Calculations on the band of the O-H stretch of hydrogen-bonded OH bonded to Si (the higher in wavenumber of 2 such; one mode per cell) at the reacting site before the step O-H* + SiMe3(OEt) → O-SiMe2(OEt)* + CH4 on amorphous SiO<sub>2</sub> with a surface OH density of 4.1 nm⁻² (cell covering 1.5 square nanometres) with r2SCAN+rVV10 (remark: such values missed their lab check in r2SCAN+rVV10; one small patch, and a learned potential made the glass; rough for a hydrogen-bonded group) yield an anharmonic wavenumber estimated from a Morse potential of 3388 cm⁻¹. With RPBE ΔSCF on r2SCAN+rVV10 geometries, we obtain for a surface Al atom (bonded to 4 Al, and to 2 N of the adsorbate; 0.5 Å above the adsorbate-free surface's top heavy atom) beside the adsorbed product of the step N2H4 → NH2* + NH2* (N2H4 dissociates at its N-N bond) on bare Al(111) (coverage 0.91 per nm²) (remark: its lab check passed, but had no case like this; the product may have lower forms) an E<sub>B</sub>(Al 2p3/2) (E<sub>F</sub> = 0, calibrated to one experimental line) of 73.47 eV and an E<sub>B</sub>(Al 2p3/2) − E<sub>B</sub>(substrate Al 2p3/2) of 0.83 eV. With r²SCAN, we obtain for an H atom (neighbours Ga at 1.56 Å (which has 3 O); nearest O at 2.79 and 2.85 Å) at an O vacancy holding one H (charge 0; as H on metal; the missing O was bonded to 3 Ga; nearest metals Ga at 1.9 Å, Ga at 2.1 Å, Ga at 2.3 Å, Ga at 3.1 Å and Ga at 3.1 Å) in am-Ga<sub>2</sub>O<sub>3</sub> (remark: not checked against measurements; a learned potential made the glass; this form is never the stable one in HSE06) a ¹H a<sub>iso</sub> of 13.5 MHz, a ¹H hyperfine coupling tensor principal component (smallest in magnitude) of 6.0 MHz, an intermediate-magnitude principal value of the ¹H hyperfine tensor of 7.1 MHz and a largest-magnitude principal value of the ¹H hyperfine tensor of 27.4 MHz. Calculations on a surface O atom (bonded to Hf, and to Hf of the adsorbate; accepting an H bond from O; level with the adsorbate-free surface's top heavy atom) beside the adsorbed product of the step O-Hf(NEtMe)3* + O → O-Hf(NEtMe)2(NMeCHMe)* + OH (earlier: Hf(NEtMe)4 binds at O-H and loses NEtMe as HNEtMe) on hydroxylated (-111) face of monoclinic-phase HfO<sub>2</sub> bearing 2.3 terminal and 2.3 bridging OH groups per square nanometer (θ = 0.76 nm⁻²) with HSE06 ΔSCF on r2SCAN+rVV10 geometries (remark: its lab check passed, but had no case like this; the product may have lower forms) yield an O 1s binding energy (referenced to the vacuum level of the adsorbate-free surface, calibrated to one measured line) of 534.97 eV and an E<sub>B</sub>(O 1s) − E<sub>B</sub>(substrate O 1s) of -0.23 eV. With HSE, we obtain for the (Ca<sub>Ga</sub>–V<sub>N</sub>) defect complex in wurtzite gallium nitride (charge +1, spin 1/2, about Cs symmetry, nucleus: Ga with 4 N at 1.93 to 2.03 Å, 6.27 Å from the atom with the most spin) (remark: rough, as it's sensitive to the k-mesh; the isotropic part lacks core polarization) a smallest-magnitude principal value of the ⁶⁹Ga hyperfine tensor of 11.5 MHz, a ⁶⁹Ga A-tensor eigenvalue of intermediate magnitude of 11.7 MHz and a ⁶⁹Ga principal hyperfine coupling constant (largest in magnitude) of 14.5 MHz. Calculations on a single Re_ad on Si(111) with all top-layer Si atoms singly Cl-terminated with rev-vdW-DF2 (remark: the same calculation in r2SCAN+rVV10 missed its lab check on metal adatoms) yield an energy of adsorption from the free atom (negative for stable adsorption) of -3.943 eV. With r²SCAN, we obtain for an In atom (bonded to 4 O and 1 H; to 5 O without the defect; 2.12 Å from the defect) at an O vacancy holding two H (charge +2; as one H on metal and a hydroxyl; the missing O was bonded to 3 In; nearest metals In at 2.1 Å, In at 2.1 Å, In at 2.2 Å, In at 3.0 Å and In at 3.5 Å) in In-Ga-Zn oxide (amorphous, 4:1:1 metal atomic ratio) (remark: such values missed their lab check, which had only other elements; a learned potential made the glass; the structure isn't a minimum in HSE06) a ¹¹⁵In nuclear quadrupole coupling constant (C_Q) of -238 MHz and an electric-field-gradient (EFG) asymmetry η of 0.68. With r2SCAN on r2SCAN+rVV10 geometries, we obtain for a slab model of the monoclinic Hf<sub>0.5</sub>Zr<sub>0.5</sub>O<sub>2</sub> (110) surface (P21/c, free-standing, 8 cation layers) (ordering: alternating Hf/Zr planes, added O (as peroxide): 1 per face per cell, cell area: 38 Å²) (remark: not checked against measurements) a specific surface energy (mean of both faces, relative to the crystal and free O2 at 0 K) of 1.66 J/m², a total energy referenced to the bulk monoclinic (P21/c) crystal and isolated O<sub>2</sub> molecules at T = 0 K of 494.2 meV per cation, an energy of the parent bulk crystal relative to the bulk monoclinic (P21/c) phase of 0.3 meV per cation, an adsorption energy per O atom as peroxide, relative to the bare film and O<sub>2</sub> (negative if favorable) of 0.194 eV and an abs. face-to-face vacuum-level offset of 0.09 eV. Calculations on a free-standing (112) film of 8 cation layers cut from tetragonal (P42/nmc) ZrO2 (indexed on a 3.6 × 3.6 × 5.2 Å cell, with 3 NH3 taken up on each face per 37 Å² cell) with PBEsol on r2SCAN+rVV10 geometries (remark: not checked against measurements; the bare film is only metastable; it may have no barrier to the lower form; only metastable) yield a reaction energy per NH<sub>3</sub> taken up by the bare film (negative if exothermic) of -0.976 eV. With transition-state theory with Eckart tunneling on ωB97M-V//ωB97X-D3(BJ), we obtain for the gas-phase reaction Hf(CH3O)3Cp + Si(OH)2(OSiH3)2 → Hf(OSi(OH)(OSiH3)2)(CH3O)2Cp + CH3OH (second reactant: a molecular model of a geminal silanol; surface modeled: silica) (remark: not checked against measurements; overstated, as the saddle lies below the reactants) a log10 P<sub>rxn</sub> (per collision, T = 100 °C, high-pressure limit) of -2.2. Calculations on the band of the twist of CH2 bonded to C and S (mixed with the rock of CH3 bonded to C; one mode per cell) at the reacting site after the step EtSH → SEt* + H* (EtSH dissociates at a bond to H) on bare W(110) (1.1 nm² cell) with rev-vdW-DF2 (remark: such values missed their lab check in r2SCAN+rVV10; the product may have lower forms) yield a harmonic frequency ω of 971 cm⁻¹. Calculations on a Ti vacancy in a stack of monoclinic HfO2(010) between TiN(001) electrodes with 7.5 more O per nm² (located in the electrode at a distance of 4.4 Å from interface #1, CN = 6 (N), areal concentration 9.4×10¹³ cm⁻²) with r²SCAN (remark: one site in one model; only its sign was checked against measurements) yield a shift of the metal/oxide barrier for electrons (positive toward higher effective work function) of 0.03 eV. With r²SCAN, we obtain for layered hexagonal GaN co-doped with 8.33 cat% Ca and 8.33 cat% Si, held flat (epitaxially strained to the (0001) plane of the wurtzite phase at +2% biaxial strain, single Ga<sub>40</sub>Ca<sub>4</sub>Si<sub>4</sub>N<sub>48</sub> SQS) (remark: the same calculation in HSE06 missed its lab check) a calculated energy band gap (counting any defect levels) of 1.87 eV. Calculations on the reaction RuCp2* → Ru(Cp)* + (Cp)* on Al-terminated RuAl(100) precovered with 22.3 Ru per nm² (1.61 nm² of surface per periodic cell) with harmonic transition-state theory on r2SCAN+rVV10//rev-vdW-DF2 (remark: the same calculation in rev-vdW-DF2 missed its lab check on clean surfaces' barriers; may include the slab's own magnetism; an adsorbate's ring lies on the surface, and has nearly left its metal; it may split as it lands; the program warned about an electronic state; the search may have missed a lower arrangement of the layer; may be too fast, as any rise to the separated fragments isn't counted) yield a log10 of the forward rate coefficient in s⁻¹ at 200 °C of 11.4, a log10 of the forward rate coefficient in s⁻¹ at 300 °C of 11.6 and a log10 of the forward rate coefficient in s⁻¹ at 400 °C of 11.8. Calculations on cleavage of SiH<sub>4</sub>* into SiH<sub>3</sub>* + H* on a tetragonal MoSi<sub>2</sub>(112) slab terminated by Si and pre-covered by 1.8 C<sub>6</sub>H<sub>6</sub> per nm² (1.65 nm² of surface per periodic cell) with harmonic transition-state theory on optB88-vdW//rev-vdW-DF2 (remark: the same calculation in rev-vdW-DF2 missed its lab check on clean surfaces' barriers; an adsorbed state may be short-lived) yield a log10 of the reverse rate constant in s⁻¹ at 300 °C, per site at unit coverages of 3.1. With optB88-vdW//rev-vdW-DF2, we obtain for the reaction SiH2Cl2* → SiHCl2* + H* on Co/Si-terminated CoSi(100) precovered with 3.4 CH2CHCH2 per nm² (1.17 nm² cell) (remark: the same calculation in rev-vdW-DF2 missed its lab check on clean surfaces' barriers; the layer rearranges into a higher form than its reference, and a lower one may exist) a reverse activation barrier from the separately adsorbed products of 0.13 eV, an energy of the activated complex relative to the reactant in the gas phase of -0.80 eV and a coverage-induced shift of the transition-state energy from its clean-surface value, both relative to the gas phase of 0.47 eV. Calculations on gas-phase protolytic ligand exchange between RhCl(PF3)2 and CH3CH(CH3)OH forming Rh(CH3CH(CH3)O)(PF3)2 and HCl with r2SCAN-D4//ωB97X-D3(BJ) (remark: the same calculation in ωB97M-V missed its lab check on transition metals' reaction enthalpies) yield an enthalpy change from reactants to products at 298 K of 65.6 kJ/mol. Calculations on an O atom (bonded to 3 In; 3.97 Å from the defect) at interstitial H (charge -1; as a hydroxyl; nearest metals In at 2.6 Å, In at 2.6 Å, In at 2.7 Å, In at 2.8 Å and In at 3.1 Å) in In-Ga-Zn oxide (amorphous, 10:1:1 metal atomic ratio) with r²SCAN (remark: such values missed their lab check; a learned potential made the glass; it may ionize in a larger cell; metals trap two of the electrons, and in HSE06 such forms are almost never as stable as charge +1) yield an electric quadrupole coupling constant C_Q of the O-17 nucleus of 5.26 MHz and an electric-field-gradient (EFG) asymmetry η of 0.67. With ωB97M(2) with measured sublimation enthalpies, we obtain for the reaction MoO2(acac)2(g) + 1/3 H2O(g) → Mo(s) + 19/3 CO(g) + 11/3 CH4(g) (acac: acetylacetonate) (remark: the same calculation in ωB97M-V missed its lab check) an enthalpy of reaction at 298 K of 3.72 eV. With HSE, we obtain for Sn on Zn's site next to interstitial H in wurtzite ZnO [P63mc] (net spin 0 μB at charge +3 and 1 μB at charge +2, in a metastable form at charge +3) (remark: one charge is never the lowest (negative U); the pair isn't bound at some charges; such values missed their lab check) an energy released on relaxing charge state +3 from the equilibrium geometry of charge state +2 to its own of 2.05 eV. Calculations on a surface N atom (bonded to 3 Si; 2.0 Å below the adsorbate-free surface's top heavy atom; N-Si 1.73 to 1.78 Å; one of 2 alike) beside reacted WF6 (split into F4W (on N) and 2 × F (on Si)) on pristine β-Si<sub>3</sub>N<sub>4</sub>(10-10) (θ = 0.76 nm⁻²) with r2SCAN ΔSCF on r2SCAN+rVV10 geometries (remark: its lab check passed, but had no case like this; other products may be lower) yield a N 1s binding energy (referenced to the vacuum level of the adsorbate-free surface, calibrated to one measured line) of 403.48 eV, an E<sub>B</sub>(N 1s) − E<sub>B</sub>(substrate N 1s) of -0.03 eV, a N 1s CLS in the initial-state approximation, relative to the substrate peak of 0.08 eV and a final-state (screening) contribution to the N 1s binding energy shift from the substrate line of -0.11 eV. Calculations on Au<sub>i</sub> diffusion in niobium diboride (NbB<sub>2</sub>) [P6/mmm] with r²SCAN yield a Bader atomic charge of gold in the transition-state configuration of -0.66 e, an Au magnetic moment at the saddle point of 0 μB, a transition-state relaxation volume of 30.5 Å³, a shortest Au–B separation in the transition-state geometry of 2.32 angstrom and a shortest Au–Nb separation in the transition-state geometry of 2.54 angstrom. With HSE06 on r2SCAN geometries, we obtain for a Ga atom (bonded to 4 O at 1.82 to 1.91 Å) in In-Ga-Zn oxide (amorphous, 3:2:1 metal atomic ratio) (defect-free, melt-quenched sample 5) (remark: such values missed their lab check; a learned potential made the glass) a ⁷¹Ga quadrupolar coupling constant C_Q of -18.2 MHz. Calculations on the reaction Rh(acac)(cod)* → Rh(cod)* + acac* on Rh(111) precovered with 5.7 CO per nm² (1.57 nm² cell, acac: acetylacetonate, cod: 1,5-cyclooctadiene) with optB88-vdW//rev-vdW-DF2 (remark: the same calculation in rev-vdW-DF2 missed its lab check on clean surfaces' barriers; DFT didn't follow the whole path) yield an activation energy from the adsorbed reactant of 0.40 eV and an energy of the activated complex relative to the reactant in the gas phase of -2.73 eV. Calculations on rock-salt CaO with 8 Be for Ca in 16 formula units (one quasi-random cell, stress-free, space group P1) with HSE06 on r2SCAN+rVV10 geometries (remark: not checked against measurements; the rock-salt cell is probably only metastable; the rock-salt cell is partly reconstructed) yield a calculated energy band gap of 5.38 eV. With GGA-PBEsol, we obtain for S substituting for Ir at the coincidence interface of IrAl(110) with Ta-terminated WC-type TaN(0001) (one solute atom per 1.14 nm², matched at 9:16 surface cells, rotated by 5.9°, TaN strained by -0.4% and -4.2%) (remark: not checked against measurements; an idealized interface, with no sites tried inside the TaN) an E<sub>seg</sub> at the most stable segregation site, relative to a substitutional site in bulk IrAl (negative if bound) of -1.91 eV. With ωB97M-V//ωB97X-D3(BJ), we obtain for the gas-phase dissociative ionization e⁻ + GeMe3(NMe2) → GeMe3 + NMe2⁺ (rearranged) + 2 e⁻ (remark: not checked against measurements) a minimum energy thermochemically required for the reaction at 0 K of 8.99 eV. Calculations on GaP (F-43m) with Ge on 1.56% of the P sites (3.9×10²⁰ cm⁻³) (periodic array of neutral dopants, at the undoped r2SCAN lattice, no spin-orbit coupling) with TASK on r2SCAN geometries (remark: the same calculation in HSE06 missed its lab check; the mass is rough, as the band is strongly mixed) yield a hole optical effective mass of 0.487 m₀ and an unscreened plasma frequency of 1.05 eV. Calculations on a C atom (bonded to N and 2 C; one of 2 alike) of intact adsorbed benzotriazole on p(2×2) asymmetric-dimer reconstruction of clean Ge(100) (θ = 0.78 nm⁻²) with r2SCAN on r2SCAN+rVV10 geometries (remark: less sure, as electrons probably drifted into a level that the hole pulls down) yield a final-state partial charge on C from Bader analysis, including the charge of the core hole of -0.81 e and an adsorbate Bader electron gain in the core-hole state (overstates charge transfer) of 0.28. With HSE, we obtain for Sn<sub>Cd</sub> in Mg<sub>3</sub>CdTe<sub>4</sub> [P-43m] (alloy with an ordered atomic arrangement) (remark: spin-orbit coupling matters here, and is left out; the host's gap may be too narrow) a trap level E<sub>t</sub> − E<sub>v</sub> (1+/2+) of 0.82 eV, a trap depth E<sub>c</sub> − E<sub>t</sub> (1+/2+) of 1.93 eV, a trap level E<sub>t</sub> − E<sub>v</sub> (0/1+) of 1.25 eV and a trap depth E<sub>c</sub> − E<sub>t</sub> (0/1+) of 1.51 eV. Calculations on the Ta-N pair (Ta on Ru's site and interstitial N) in Ru [P63/mmc] (96-site supercell) with r²SCAN (remark: not checked against measurements; only an order of magnitude, with no vibrational entropy) yield a log10 of the equilibrium association constant K = [XY]/([X][Y]) in dilute solution at 100 °C (pair and free-solute concentrations per host atom) of 8.7 and a log10 of the equilibrium association constant K = [XY]/([X][Y]) in dilute solution at 400 °C (pair and free-solute concentrations per host atom) of 5.2. Calculations on the (Sc<sub>Si</sub>–F<sub>i</sub>) defect complex in 4H-silicon carbide (4H polytype, charge +1, spin 1/2, on the quasi-cubic site of Si, about Cs symmetry, nucleus: C with 3 Si at 1.82 to 1.85 Å and 1 Sc at 2.06 Å, 3.69 Å from the atom with the most spin, mean of 2 alike) with HSE yield a ¹³C hyperfine A-tensor eigenvalue closest to zero of -0.69 MHz, a middle principal component of the carbon-13 HFC tensor (ordered by magnitude) of -1.23 MHz, a largest-magnitude principal value of the ¹³C hyperfine tensor of 8.82 MHz and a core spin-polarisation contribution to the ¹³C Fermi contact term of -3.49 MHz.